Simulation summary

[GGA-PBE] tetragonal Ti2Ag(001) slab (space group I4/mmm), film thickness 17.9 Å: γ_surf = 2.8 J/m²
[PET-OMAD-S (machine-learned potential)] CuPt-ordered InGaSb2(11-20) slab (space group R3m), film thickness 4.5 Å: γ_surf = 0.4 J/m²
[PBE+D3(BJ)] tetragonal Zn5S2Se2Te(100) slab (space group I-4m2), film thickness 4.0 Å (remark: doubtful: it includes the strain energy of another functional's geometry): γ_surf = 0.5 J/m²
[GGA-PBE] beta-FeB(001) slab (space group Pnma), film thickness 5.9 Å (remark: doubtful: it includes the strain energy of another functional's geometry): γ_surf = 2.7 J/m²
[SevenNet-l3i5 (machine-learned potential)] orthorhombic NbV(010) slab (space group Cmmm), film thickness 18.6 Å: γ_surf = 1.7 J/m²
[PET-OMAD-S (machine-learned potential)] hexagonal Zn3SSe2(10-10) slab (space group P63mc), film thickness 10.3 Å: γ_surf = 0.4 J/m²
[GGA-PBE] tetragonal CoCuAl(100) slab (space group I4mm), film thickness 7.2 Å: γ_surf = 2.1 J/m²
[r2SCAN meta-GGA] rhombohedral AlTaCSi(11-20) slab (space group R3m), film thickness 4.5 Å: γ_surf = 2.0 J/m²